First-principles data

1. monoclinic HfO$_2$ (#14), lithium at an interstitial site neighboring substitutional strontium on the hafnium site, charge 0, spin 1/2, about C1 symmetry, nucleus: Hf with 7 O at 1.96 to 2.26 Å, 2.26 Å from the atom with the most spin: PBEsol on HSE06 geometries (remark: this charge is never the stable one) net spin on the atom (in its Voronoi cell) -0.009 electrons
2. 4H-SiC (P63mc), C on Si's site next to interstitial C, 4H polytype, charge -1, spin 1/2, on the quasi-cubic site of Si, about Cs symmetry, nucleus: Si with 4 C at 1.88 Å, 2.72 Å from the atom with the most spin, mean of 2 alike: PBEsol on HSE06 geometries net spin on the atom (in its Voronoi cell) 0.031 electrons
3. tetragonal HfSiO$_4$ (#141), substitutional lanthanum on the hafnium site neighboring substitutional fluorine on the oxygen site, charge -1, spin 1/2, about Cs symmetry, nucleus: Si with 3 O at 1.64 to 1.65 Å and 1 F at 1.85 Å, with the most spin: DD-PBE0 on HSE06 geometries (remark: this charge is never the stable one) net spin on the atom (in its Voronoi cell) 0.412 electrons
4. HfZrO4 (Pc), Au on Hf's site, polar orthorhombic phase, Hf and Zr in alternate (001) planes, charge -2, spin 1/2, about C1 symmetry, nucleus: Hf with 7 O at 2.05 to 2.26 Å, 3.68 Å from the atom with the most spin: DFT-HSE06 net spin on the atom (in its Voronoi cell) 0.003 electrons, net d spin on the atom (in its PAW sphere) 0.002 electrons
5. α-Al2O3 (R-3c), Se on O's site, charge +1, spin 1/2, about C2 symmetry, nucleus: Se with 4 Al at 2.18 to 2.33 Å, part of the defect and with the most spin: DFT-HSE06 (remark: this charge is never the stable one) net spin on the atom (in its Voronoi cell) 0.608 electrons, net s spin on the atom (in its PAW sphere) 0.010 electrons, net p spin on the atom (in its PAW sphere) 0.460 electrons, net d spin on the atom (in its PAW sphere) 0.002 electrons
6. zinc-blende GaAs (F-43m), Ga on As's site next to Si on As's site, charge 0, spin 1/2, about C1 symmetry, nucleus: Ga with 3 As at 2.42 to 2.49 Å and 1 Ga at 2.50 Å, 2.5 Å from the atom with the most spin: r2SCAN on HSE06 geometries (remark: sensitive to the k-mesh) net spin on the atom (in its Voronoi cell) 0.092 electrons
7. 3C-GaP, hydrogen at an interstitial site neighboring a gallium vacancy defect, charge -1, spin 1/2, about Cs symmetry, nucleus: Ga with 4 P at 2.35 to 2.38 Å, 2.35 Å from the atom with the most spin: DFT-HSE06 net spin on the atom (in its Voronoi cell) 0.005 electrons, net s spin on the atom (in its PAW sphere) -0.004 electrons, net p spin on the atom (in its PAW sphere) -0.006 electrons, net d spin on the atom (in its PAW sphere) 0.010 electrons
8. diamond cubic Si, manganese at an interstitial site neighboring gold on a lattice site, charge -1, spin 5/2, about C3v symmetry, nucleus: Si with 3 Si at 2.33 to 2.39 Å, 1 Au at 2.43 Å and 1 Mn at 2.76 Å, 2.76 Å from the atom with the most spin, mean of 3 alike: r2SCAN on HSE06 geometries (remark: sensitive to the k-mesh) net spin on the atom (in its Voronoi cell) 0.068 electrons
9. beta-Ga2O3 (C2/m), Se on O's site, charge +1, spin 1/2, on the O site with 3 Ga at a mean 1.91 Å, about C1 symmetry, nucleus: Se with 3 Ga at 2.32 to 2.51 Å and 1 O at 2.56 Å, part of the defect and with the most spin: DFT-HSE06 (remark: this charge is never the stable one) net spin on the atom (in its Voronoi cell) 0.558 electrons, net s spin on the atom (in its PAW sphere) 0.017 electrons, net p spin on the atom (in its PAW sphere) 0.385 electrons, net d spin on the atom (in its PAW sphere) 0.001 electrons
10. zinc-blende Si$_{0.5}$Ge$_{0.5}$ (#216), substitutional cadmium on the silicon site, an ordered alloy, charge 0, spin 1, about C3v symmetry, nucleus: Ge with 4 Si at 2.40 to 2.41 Å, 3.81 Å from the atom with the most spin, mean of 6 alike: DFT-HSE06 (remark: the ground state is unsure; probably depends on the cell's size) net spin on the atom (in its Voronoi cell) 0.033 electrons, net s spin on the atom (in its PAW sphere) 0.002 electrons, net p spin on the atom (in its PAW sphere) 0.020 electrons, net d spin on the atom (in its PAW sphere) 0.001 electrons
11. monoclinic ZrO$_2$ (#14), substitutional tungsten on the zirconium site, charge 0, spin 1, about C1 symmetry, nucleus: Zr with 7 O at 2.06 to 2.26 Å, 3.45 Å from the atom with the most spin: DD-PBE0 on HSE06 geometries net spin on the atom (in its Voronoi cell) 0.006 electrons
12. wurtzite AlN (P63mc), Y on Al's site next to interstitial N, charge +1, spin 1, about C1 symmetry, nucleus: Y with 6 N at 2.14 to 2.64 Å, part of the defect, 2.31 Å from the atom with the most spin: r2SCAN on HSE06 geometries net spin on the atom (in its Voronoi cell) 0.047 electrons
13. α-quartz SiO2 (P3221), Pb on Si's site, charge -1, spin 1/2, about C1 symmetry, nucleus: Pb with 4 O at 2.10 to 2.18 Å, part of the defect and with the most spin: PBEsol on HSE06 geometries net spin on the atom (in its Voronoi cell) 0.301 electrons
14. hexagonal La$_2$O$_3$, substitutional yttrium on the lanthanum site neighboring substitutional hafnium on the lanthanum site, charge 0, spin 1/2, about C1 symmetry, nucleus: Hf with 6 O at 2.10 to 2.16 Å, part of the defect, 3.78 Å from the atom with the most spin: DFT-HSE06 net spin on the atom (in its Voronoi cell) 0.003 electrons, net d spin on the atom (in its PAW sphere) 0.002 electrons